rhombohedral Al2Zr5C3 (R-3m, #166), (0001) surface plane / RPBE / adsorption energy of H by RPBE -1.29 eV
NiGa7Al24N32 (Cm), (110) surface / r²SCAN / surface energy 2.30 J/m2